Relaxed structures from a DFT study of the gas-phase protolysis SiBr4 + (CH3)2NNH2 → SiBr3NHN(CH3)2 + HBr

They can include metastable forms and fragments. Learned potentials proposed many of the starting structures.

A free molecule (3 Br, 2 C, 7 H, 2 N and 1 Si atoms, singlet), relaxed in ωB97X-D3(BJ):
15
pbc="F F F"
C -1.235 1.096 0.578
H -1.981 0.912 -0.208
H -1.106 2.181 0.698
H -1.612 0.676 1.534
N 0.033 0.502 0.181
C 1.107 0.752 1.131
H 1.239 1.838 1.251
H 2.04 0.322 0.743
H 0.894 0.309 2.127
N -0.112 -0.875 -0.06
H -0.388 -1.468 0.715
Si 0.183 -1.372 -1.639
Br 2.231 -0.921 -2.289
Br -1.157 -0.408 -3.087
Br -0.136 -3.542 -1.676
